Simulation summary

Q: What does LAK give for Ba2SrTi3O9 (space group Cmmm, No. 65) (remark: doubtful: it includes the strain energy of another functional's geometry)?
A: The E_f is -3.48 eV/atom.

Q: What does r2SCAN meta-GGA give for GaInNAs (space group P3m1, No. 156) (remark: doubtful: it includes the strain energy of another functional's geometry)?
A: The E_f is -0.23 eV/atom.

Task: estimate the DFT (PBE) result for CuNi3Sn2Bi (space group Cm, No. 8).
Answer: E_f 0.06 eV/atom

Task: estimate the PBE+D3(BJ) result for MgSnN2 (space group R3m) (remark: doubtful: it includes the strain energy of another functional's geometry).
Answer: E_f -0.33 eV/atom

Q: What does DFT (PBEsol) give for Ga3Pb2S2 (space group R-3m, No. 166)?
A: The E_f is 0.00 eV/atom.

Task: estimate the PW91 result for Li3AsTe4 (space group I-42m, No. 121) (remark: doubtful: it includes the strain energy of another functional's geometry).
Answer: E_f -0.48 eV/atom

Q: What does SevenNet-l3i5 (machine-learned potential) give for MnCoS (space group F-43m)?
A: The E_f is -0.10 eV/atom.

Task: estimate the DFT (PBEsol) result for NaLaS2 (space group R-3m, No. 166).
Answer: E_f -1.86 eV/atom

Task: estimate the DFT-LDA result for H4FeMnO4 (space group P2/m) (remark: not the ground state).
Answer: E_f -1.31 eV/atom

Q: What does r2SCAN+rVV10 give for Zr2TiMoTe8 (space group P2/m, No. 10) (remark: doubtful: it includes the strain energy of another functional's geometry)?
A: The E_f is -0.72 eV/atom.

Q: What does SCAN give for GaInO3 (space group R-3c) (remark: doubtful: it includes the strain energy of another functional's geometry)?
A: The E_f is -1.87 eV/atom.

In experiments on Sb2O4 (phase not stated), the formation enthalpy is -213 kcal/mol (298 K).
Q: What does DFT (PBEsol) give for SbO2 (space group I41/amd)?
A: The E_f is -1.21 eV/atom.

Q: What does DFT (PBE) give for SnZnSe2 (space group R-3m, No. 166)?
A: The E_f is -0.40 eV/atom.

Task: estimate the MACE-MPA-0 (machine-learned potential) result for Na2TaNbO6 (space group R-3, No. 148).
Answer: E_f -2.69 eV/atom

Task: estimate the PBE+D3(BJ) result for Hf3Nb2Te10 (space group P-3m1, No. 164).
Answer: E_f -0.64 eV/atom

Q: What does DFT (PBE) give for Cs2LiBiBr6 (space group P4/mmm, No. 123)?
A: The E_f is -1.55 eV/atom.

Q: What does PET-OMat-S (machine-learned potential) give for a nanosheet of PbSb2Te4?
A: The E_f is -0.20 eV/atom.

Task: estimate the SevenNet-l3i5 (machine-learned potential) result for SnGe2Te3 (space group P3m1, No. 156).
Answer: E_f -0.15 eV/atom

Task: estimate the DFT (PBEsol) result for ZrTi7Si8 (space group Amm2, No. 38).
Answer: E_f -0.61 eV/atom

Q: What does DFT (PBE) give for V6OsGe (space group Pm-3, No. 200)?
A: The E_f is -0.32 eV/atom.

Task: estimate the r2SCAN+D3(BJ) result for Hf2Mo2S3Te5 (space group Pm, No. 6).
Answer: E_f -0.74 eV/atom

Q: What does DFT (PBEsol) give for InAlO3 (space group R32, No. 155)?
A: The E_f is -2.32 eV/atom.

Task: estimate the PBE+D3(BJ) result for MoWS4 (space group P-6m2, No. 187).
Answer: E_f -0.98 eV/atom

Q: What does DFT (PBE) give for Cs5Ag3 (space group P3m1)?
A: The E_f is 0.08 eV/atom.